Computed values

formula  symmetry  measured  method  cohesive energy [eV per atom]
delta-AuSn  P63/mmc  -  r²SCAN  3.47
CsYTe$_3$O$_8$  R$\bar{3}$, no. 148  -  r²SCAN+rVV10  4.60
Ba$_3$P$_3$O$_{10}$Cl  Pca2$_1$, no. 29  -  r²SCAN  5.63
TiAu2  I4/mmm  -  r²SCAN  4.30
baghdadite (Ca$_3$ZrSi$_2$O$_9$)  -  -  r²SCAN  6.52
YNiC$_2$  Amm2, no. 38  -  r²SCAN+rVV10  6.62
BaFe$_2$Se$_3$  Pnma, no. 62  -  r²SCAN+rVV10  4.45
rock salt ThN  Fm$\bar{3}$m, no. 225  cohesive energy 1426 kJ/mol (heats of formation)  r²SCAN  7.09
KEuGeS$_4$  P2$_1$, no. 4  -  r²SCAN  3.98
RbY(TeO$_3$)$_2$  Pnma, no. 62  -  r²SCAN+rVV10  4.81
Mo2C  Pbcn  Mo2C (β, hexagonal, P63/mmc): cohesive energy 7.18 eV per atom (atomization energy from thermochemical data at 298 K)  r²SCAN+rVV10  6.72
NbIr  P4/mmm  -  r²SCAN  7.37